a-SiO2 with 4.1 F atoms/nm², etch step (*O)2SiF2 + H(g) → (*O)SiHF2 + *O• (H• breaking the Si-O back bond, from the Si side), site with one Si initially coordinated to two F (1.56, 1.58 Å) and two O (1.60, 1.61 Å), cleavage of its 1.60 Å bond, 1.45 nm² surface cell by r2SCAN+rVV10 (remark: one patch of a glass that a learned potential made; one site of one small amorphous model; the surface is metastable, as it has a lower form) -> length of the new Si-H bond in the product 1.46 Å